Computed values

compound & symmetry & theory & heat of formation [eV atom⁻¹] \\
\hline
MgZrS2 & P3m1 & r2SCAN meta-GGA & -1.73 \\
rhombohedral Rb3VO3Se & R3c & r2SCAN+rVV10 & -2.15 \\